Calculated properties

Calculations on an ordered monolayer of the thiol C12H26S (R-SH → RS* + ½ H2, R = dodecyl) on clean niobium (110) surface (4.34 molecules per nm², 1 per cell) with rev-vdW-DF2 (remark: this kind of calculation missed its lab check; such tilts were far too large) yield an inclination of the molecular tails to the surface normal of 38 °.
Calculations on an O atom (bonded to 3 Ga; 2.86 Å from the defect) at an O vacancy holding one H (charge +1; as H on metal; the missing O was bonded to 1 Ga and 3 Zn; nearest metals Ga at 1.9 Å, Zn at 2.1 Å, Zn at 2.7 Å, Ga at 2.8 Å and Zn at 3.1 Å) in amorphous oxide of Ga and Zn in the atomic ratio 1:1 with LAK on r2SCAN geometries (remark: such values missed their lab check; a learned potential made the glass) yield a ¹⁷O C_Q of 5.74 MHz.
With harmonic transition-state theory on rev-vdW-DF2, we obtain for the reaction BHF2* → BF2* + H* on Ir(100) (remark: this method missed its lab check on barriers; no saddle, as the path falls straight to the products; a reactant or product has no intact minimum) a log₁₀(k_−1/s⁻¹), reverse step, per site with θ = 1 for each reacting adsorbate, T = 300 °C of 0.4.
With HSE06, we obtain for near-interface V_Si in a SiO$_2$/Si$_{0.75}$Ge$_{0.25}$(110) stack (Si$_{0.75}$Ge$_{0.25}$ strained to Si) (0.8 Å into the Si0.75Ge0.25 from interface 2, at a site bonded to 1 O + 3 Si) (remark: one site in one model; its rebonding leaves an atom further out short of a bond) a total spin magnetic moment (q = +2) of 0.00 μ_B and a shortest distance between neighbouring atoms across the vacancy, O-Si, charge state +2 of 1.65 Å.
With r2SCAN+rVV10, we obtain for the band of the symmetric C-H stretch of CH3 bonded to C (3 modes per cell) at the reacting site before the step O-H* + O-SiH2(NHtBu)* → (O)2SiH2* + tBuNH2 (earlier: SiH2(NHtBu)2 binds at O-H and loses NHtBu as tBuNH2) on amorphous InGaZnO$_4$ surface model (OH coverage = 6.9 nm⁻²) (1.2 nm² cell) (remark: such values missed their lab check in r2SCAN+rVV10; one small patch, and a learned potential made the glass) an intensity-weighted mean harmonic frequency of 2993 1/cm, a Morse estimate of the anharmonic vibrational wave number of 2863 1/cm and a harmonic freq. (deuterated, H → D) of 2151 1/cm.
Calculations on Ta,N-codoped polar orthorhombic Hf$_{0.5}$Zr$_{0.5}$O$_2$ (Pca2₁) with Ta on 12.5% of cation sites and N on 6.25% of anion sites (stress-free, one quasi-random Hf14Zr14Ta4O60N4 cell, lowest unconstrained path found for polarization reversal in 32 formula units) with r2SCAN+rVV10 yield a cell volume per cation at the saddle point of 33.00 Å3 and a theoretical E$_g$ (at the transition state) of 3.38 eV.
With r2SCAN-D4//ωB97X-D3(BJ), we obtain for the gas-phase protolysis Pt(MeCp)(CH3)3 + CH3C(O)OH → Pt(CH3C(O)O)(CH3)3 + MeCpH (MeCpH: 1-methylcyclopentadiene) (remark: the same calculation in ωB97M-V missed its lab check on activation energies; the saddle lies below the separated products; part of the path wasn't followed, so the barrier may be higher) a 298 K activation enthalpy for the singlet channel measured from the separated-reactant asymptote of 34.1 kJ mol⁻¹.
Calculations on layered hexagonal (held flat) Al0.75Sc0.25N with C on 2.08% of the anion sites and O on 2.08% of the anion sites (stress-free, one quasi-random Al36Sc12CN46O cell) with LDA (remark: not checked against measurements) yield a unit-cell parameter a of 3.370 Å and a c-axis lattice constant of 4.224 Å.
With r2SCAN, we obtain for Ti at the Ga position adjacent to a H interstitial in monoclinic Ga$_2$O$_3$ (charge +1, at a 6-fold site of Ga, C1 symmetry, local vibrational mode: the highest of 2, mainly a stretch of O-H) (remark: rough, as the stretch pulls hard on its neighbours) a deuterium isotopic shift Δν in the harmonic approximation (D substituted for the defect H) of -919.8 1/cm, a harmonic isotopic frequency ratio ω_H/ω$_D$ (D substituted for the H atom of the defect) of 1.374 and a ¹⁶O → ¹⁸O isotope shift of the harmonic frequency for an O atom 0.98 Å from the defect H atom of -11.0 1/cm.
Calculations on an O atom (bonded to 3 In; 3.65 Å from the defect) at interstitial H (charge +1; as a hydroxyl; nearest metals In at 2.6 Å, Zn at 2.7 Å, In at 2.8 Å, In at 2.8 Å and Ga at 2.9 Å) in amorphous In-Ga-Zn-O (In:Ga:Zn = 5:1:6) with r2SCAN (remark: not checked against measurements; a learned potential made the glass; without the cell's charged background, about 0.2 eV higher per unit of positive charge; with the core hole its sign may differ) yield an initial-state O 1s binding energy relative to the average for oxygen in the defect-free film of -0.09 eV and an initial-state oxygen 1s core-electron binding energy minus that of the same atom without the defect of 0.02 eV.
Calculations on gaseous CaCl (name: calcium monochloride) with binary-encounter-Bethe (BEB) theory on G0W0 levels//ωB97X-D3(BJ) (remark: not checked against measurements) yield an electron energy at the ionization cross section maximum of 46 eV.
With HSE06, we obtain for Be at the Si position adjacent to vanadium at the Si position in 4H-SiC (4H polytype, charge 0, spin 1/2, on the hexagonal site of Si and the quasi-cubic site of Si, about C1 symmetry, nucleus: C with 1 Be at 1.82 Å and 3 Si at 1.85 to 1.87 Å, 3.19 Å from the atom with the most spin) a ¹³C hyperfine A-tensor eigenvalue closest to zero of 7.26 MHz, an intermediate-magnitude principal value of the ¹³C hyperfine tensor of 7.43 MHz, a ¹³C hyperfine tensor eigenvalue with the largest absolute value of 31.4 MHz and a core-polarization correction to the ¹³C Fermi-contact hyperfine coupling of -8.76 MHz.
Calculations on the gas-phase silylation SiH(N(CH3)2)3 + Si2H6 → CH3N(CH3)SiH(SiH3)N(CH3)CH3 + SiH3N(CH3)2 with r2SCAN-D4//ωB97X-D3(BJ) (remark: not checked against measurements) yield a ΔH$_{rxn}$ at 298 K of 34.9 kJ mol⁻¹.
Calculations on the aqueous conversion of [Zr(C7H5O3)(OH)3(H2O)2] (octahedral, singlet, ligand bound by 1 carboxyl O, protonated at phenolic O) to [Zr(C7H4O3)(OH)2(H2O)2] (octahedral, singlet, ligand bound by 1 carboxyl O and 1 phenolic O) (balanced by liquid water; ligand, in any protonation state: salicylate) with ωB97M-V/SMD//B3LYP-D4 with 12 explicit outer waters and a learned potential's vibrations (remark: not checked against measurements; unsure by about 10 kJ/mol) yield a standard ΔG at 25 °C of 6.0 kJ mol⁻¹.
With r2SCAN, we obtain for interstitial Zn at the P core of the Lomer edge dislocation in GaP in F-43m (Burgers vector 1/2⟨110⟩, line along ⟨110⟩, glide plane (001), core structure: 5/7 ring, one defect per 15.4 Å of line) (remark: this method missed its lab check in Si; may be much too strong, as the cell's other dislocations add to the shear; the crystal between the cell's cores is strongly sheared) a defect–dislocation interaction energy, attraction counted as positive, Fermi energy 0.34 eV above the valence band edge of 0.50 eV and a defect–dislocation interaction energy, attraction counted as positive, Fermi energy 1.14 eV above the valence band edge of 2.26 eV.
With HISS, we obtain for an O vacancy with added H near the interface of amorphous Al2O3 on amorphous SiO2 (2.6 Å into the amorphous Al2O3 from interface 1) (remark: one site in one model; includes a wider rearrangement of the stack; an unsure charge correction; the same calculation in HSE06 missed its lab check) a thermodynamic charge-state transition energy (+1/-1) measured from the valence band top of amorphous Al$_2$O$_3$ of 5.46 eV.